First-principles data

Task: estimate the r²SCAN+rVV10 result for a C atom (in a molecule with no bond to the surface; bonded to 3 H and C; one of 4 alike) of intact adsorbed SiH2(NEt2)2 on amorphous SiO2 surface with Si-CH3 species at an areal density of 4.1 nm⁻² (coverage 0.69 × 10¹⁴ cm⁻²) (remark: one small patch, and a learned potential made the glass).
Answer: bond length C-H 1.09 Å, bond length C-C 1.52 Å and height above the adsorbate-free surface's top heavy atom 0.9 Å